Computed values

Within LDA, a neutral Cd vacancy (site 5 of 7) in Cd7SnS2Se6 (space group P1) (32-atom supercell, elemental reference states) (remark: doubtful: it includes the strain energy of another functional's geometry) is found to have an E_form of 1.63 eV.

ordered Cs0.5Rb1.5PdH4 (space group P-4) was studied in WC (remark: doubtful: it includes the strain energy of another functional's geometry), where its ΔE_f equals -0.31 eV/atom.

Within HSEsol, the (11-20) facet of W2MoCrN4 (space group P-6m2) (5.6 Å thin film) is found to have a theoretical band-gap energy of 0.00 eV.

ScW2Fe9 (space group R-3m) was studied in v2-sregTM, where its DOS near E_F (about ±0.4 eV) equals 1.052 states/eV per atom, its degree of spin polarisation around E_F equals -0.89 % and its largest atomic spin magnetic moment equals 2.031 μ_B.